ordered Hf0.5Zr0.5O2 (Pc), Si atom occupying a Hf lattice site complexed with a C atom occupying an O lattice site, polar orthorhombic phase, Hf and Zr in alternate (001) planes, charge +2, on the O site with 2 Hf at 2.12 to 2.24 Å and 2 Zr at 2.15 to 2.26 Å, atom: O with 1 Si at 1.69 Å, 1 Zr at 2.19 Å and 1 Hf at 2.25 Å, 1.7 Å from the defect by r2SCAN meta-GGA -> ground-state partial charge on oxygen from Bader analysis -1.49 e, change in O Bader charge relative to the perfect crystal -0.17 e
(101)-oriented α-cristobalite SiO2 with a single-silanol surface concentration of 4.9 × 10¹⁴ cm⁻², C atom (in a molecule with no bond to the surface; bonded to 3 H and C; one of 3 alike) of intact adsorbed tBuNHNH2, surface coverage 0.61 nm⁻² by HSE06 ΔSCF on r2SCAN+rVV10 geometries (remark: its lab check passed, but had no case like this) -> C 1s BE (vs. E_vac of the adsorbate-free surface, one-point calibration to experiment) 290.79 eV
Mo-terminated A15 Mo3Si(001) / 7 F atoms per nm² / Mo2Si-terminated A15 Mo3Si(001) junction, sequence from the lowest layer up, close-packed atomic rows parallel to each other by RPBE (remark: the same calculation in r2SCAN missed its lab check; an idealized interface; a lower structure may exist) -> lowest work of separation over all cuts 1.49 J m⁻²
bare (110) surface of rutile TiO2, surface Ti atom (bonded to 4 O, and to 2 F of the adsorbate; 1.2 Å below the adsorbate-free surface's top heavy atom; Ti-O 1.82 to 2.00 Å, Ti-adsorbate F 1.87 to 2.13 Å) beside reacted MoF6 (split into F4MoO (with O from the slab, on O and Ti) and 2 × F (on Ti)), surface coverage 0.87 nm⁻² by PBEsol ΔSCF on r2SCAN+rVV10 geometries (remark: its lab check passed, but had no case like this; other products may be lower; less sure, as electrons probably drifted into a level that the hole pulls down; less sure for a transition metal in a compound) -> Ti 2p3/2 core-level shift with respect to the substrate line 0.46 eV
CO on C-precovered Mo(110) (11.6 C/nm²), supercell area of 1.12 nm² by r2SCAN+rVV10//rev-vdW-DF2 (remark: the same calculation in rev-vdW-DF2 missed its lab check on clean surfaces; the surface itself rearranges; the layer rearranges into a lower form than its reference; the search may have missed a lower arrangement of the layer; may include a further rebuilding of the surface) -> binding energy to the surface (negative if bound) -1.90 eV, adsorption energy penalty vs. the clean surface (positive = weaker binding) 0.26 eV
a-InGaZnO4 at a low density of 5.53 g/cm³, In atom (with a share of the trapped electrons; neighbours O at 2.09, 2.23, 2.31 and 2.42 Å; nearest metal Zn at 2.79 Å; 1.69 Å from the defect) at an O vacancy with one H 2.7 Å away (charge -1; as H on metal; the missing O was bonded to 2 In and 1 Zn; the metals nearest to the vacant site are Zn at 1.7 Å, In at 1.7 Å, In at 2.3 Å, Zn at 3.2 Å and In at 3.3 Å) by HSE06 on r2SCAN geometries (remark: such values missed their lab check, which had only other elements; a learned potential made the glass; metals trap two of the electrons, and in HSE06 such forms are almost never as stable as charge +1) -> ¹¹⁵In C_Q -249 MHz, asymmetry parameter η of the electric field gradient tensor 0.58
bare Ru(0001), loss peak (mostly the scissor of NH2 bonded to two Ru) in the infrared difference spectrum (after less before, reacting groups only, field normal to the surface, 20 cm-1 line width) of the step NH2* → NH* + H* (earlier: NH2 is adsorbed alone), 1.0 nm² cell by r2SCAN+rVV10 (remark: such values missed their lab check in r2SCAN+rVV10; the product may have lower forms) -> band position (harmonic approximation) 1548 cm⁻¹
single Pb atom on free-standing ML 1H-NbS2 with one empty S column, at its landing site by rev-vdW-DF2 -> Q_B(Pb) 0.62 e, Pb magnetic moment (Hirshfeld) 0.00 Bohr magnetons, total magnetization 0.0 Bohr magnetons, minimum Pb–S distance 2.92 angstrom, minimum Pb–Nb distance 3.11 angstrom
monoclinic hafnium oxide (P21/c), interstitial F complexed with a La atom occupying a Hf lattice site, charge -2, atom: O with 2 Hf at 2.00 to 2.09 Å, 1 La at 2.35 Å, 1 F at 2.38 Å and 1 O at 2.39 Å, 2.3 Å from the defect by r2SCAN ΔSCF (remark: such values missed their lab check) -> O 1s BE shift referenced to the same crystallographic site in the pristine host -1.13 eV, O 1s XPS chemical shift vs. the mean of all oxygen sites in the defect-free crystal -1.38 eV, initial-state O 1s binding-energy shift with respect to the corresponding site in the pristine crystal -1.05 eV, ΔE_B(O 1s) due to final-state effects (vs. the same site in the pristine host) -0.08 eV
Sc_Ni in NiSi(010) (Ni/Si-terminated, site depth 0.1 Å), Sc relaxes to an off-site position, axes chosen so that b < a < c by rev-vdW-DF2 (remark: metastable, as a structure with a displaced host atom lies lower) -> h_Sc above the clean-surface top atomic plane 0.68 angstrom, Sc off-centering distance 1.05 angstrom, distance from the scandium atom to its nearest silicon neighbor 2.63 angstrom, distance from the scandium atom to its nearest nickel neighbor 2.70 angstrom, Bader effective charge of Sc 1.39 e, maximum displacement of the host atoms 0.25 angstrom
aluminum nitride (AlN), Sc atom occupying an Al lattice site complexed with a Mg atom occupying an Al lattice site, charge 0, spin 1/2, about Cs symmetry, nucleus: Al with 4 N at 1.87 to 1.90 Å, 1.9 Å from the atom with the most spin by r2SCAN on HSE06 geometries (remark: the isotropic part lacks core polarization) -> isotropic component of the aluminum-27 hyperfine interaction -21.3 MHz, ²⁷Al dipolar hyperfine coupling b (A_∥ = a_iso + 2b) 0.55 MHz
metal-ferroelectric-metal stack of (001)-oriented Pca2_1 Hf0.5Zr0.5O2 and Si-terminated CoSi2(001) at zero bias, 8 cation planes thick, ordered alloy, fluorite-type CoSi2 strained to fit the film, abrupt single-domain model, polarization counted from cubic fluorite, with 1/2 O added and 1/2 H added for each outermost cation at its top interface, at the bottom electrode by TASK on r2SCAN+rVV10 geometries (remark: the same calculation in r2SCAN+rVV10 missed its lab check; the electrode is strained by up to 5.1%; an electrode reconstructed; electrons in the film probably pin an interface's barrier; includes any change in the interface's bonding) -> switching-induced shift of the electron injection barrier (P away from minus toward the electrode) -0.24 eV